Calculated properties

- Sc5Co in C2/m, (110) surface, 12.4 Å film: DFT (r2SCAN) mean nearest-neighbour distance 2.604 Å, film thickness measured between the outermost atomic centers 11.53 Å, smallest interatomic separation 2.185 Å
- MnAu3, (0001)-cut slab, about 9 Å thick, with Pd for the outermost Au: DFT (PBEsol) mean nearest-neighbour distance 2.708 Å, distance between the outermost atomic planes 6.781 Å, distance from a substituent to the closest unsubstituted atom of the slab 2.652 Å
- HfPd3 in R-3m, (0001) surface, 18.3 Å film: DFT (r2SCAN) mean nearest-neighbour distance 2.746 Å, film thickness measured between the outermost atomic centers 16.14 Å
- Pb4SnS5 in C2/m, (110) surface, 7.8 Å film: hybrid DFT (HSE06) mean nearest-neighbour distance 2.656 Å, film thickness measured between the outermost atomic centers 6.877 Å, smallest interatomic separation 2.524 Å
- MgZr6Bi2 in P-62m, (10-10) surface, 6.7 Å film: DFT (r2SCAN) mean nearest-neighbour distance 2.883 Å, film thickness measured between the outermost atomic centers 4.724 Å, smallest interatomic separation 2.741 Å
- KTl in P63/mmc, (11-20) surface, 10.7 Å film: DFT (r2SCAN) mean nearest-neighbour distance 3.320 Å, film thickness measured between the outermost atomic centers 8.886 Å, smallest interatomic separation 2.955 Å
- Hg3Zn2Se2Te3 in Cm, (010) surface, 6.5 Å film: DFT (r2SCAN) mean nearest-neighbour distance 2.561 Å, film thickness measured between the outermost atomic centers 4.997 Å, smallest interatomic separation 2.402 Å
- MgScHfFe in P4mm, (110) surface, 4.3 Å film: DFT (r2SCAN) mean nearest-neighbour distance 2.584 Å, film thickness measured between the outermost atomic centers 2.289 Å, smallest interatomic separation 2.414 Å
- V4C2PS in P-6m2, (11-20) surface, 7.6 Å film: DFT (PBEsol) mean nearest-neighbour distance 2.049 Å, film thickness measured between the outermost atomic centers 8.877 Å, smallest interatomic separation 1.909 Å
- Fr2NbSeBr5 in I4mm, (100) surface, 7.6 Å film: hybrid DFT (HSE06) mean nearest-neighbour distance 2.796 Å, film thickness measured between the outermost atomic centers 7.316 Å, smallest interatomic separation 2.301 Å
- Pd8InSn2 in Immm, (001) surface, 6.1 Å film: DFT (r2SCAN) mean nearest-neighbour distance 2.684 Å, film thickness measured between the outermost atomic centers 4.236 Å, smallest interatomic separation 2.639 Å
- RbNaCdO2 in C2/c, (001) surface, 4.8 Å film: hybrid DFT (HSE06) mean nearest-neighbour distance 2.250 Å, film thickness measured between the outermost atomic centers 3.253 Å, smallest interatomic separation 2.091 Å
- BaLa5Sb6 in C2/m, (010) surface, 13.9 Å film: DFT (r2SCAN) mean nearest-neighbour distance 3.223 Å, film thickness measured between the outermost atomic centers 12.10 Å, smallest interatomic separation 3.143 Å
- SrCu3Ge2 in C2/m, (100) surface, 21.3 Å film: DFT (r2SCAN) mean nearest-neighbour distance 2.553 Å, film thickness measured between the outermost atomic centers 19.76 Å, smallest interatomic separation 2.378 Å
- MgZnO2 in I4_1/amd, (001) surface, 4.3 Å film: DFT (r2SCAN) mean nearest-neighbour distance 2.102 Å, film thickness measured between the outermost atomic centers 2.251 Å, smallest interatomic separation 2.089 Å
- KGaSe2 in C2/c, (001) surface, 16.1 Å film: hybrid DFT (HSE06) mean nearest-neighbour distance 2.616 Å, film thickness measured between the outermost atomic centers 14.77 Å, smallest interatomic separation 2.244 Å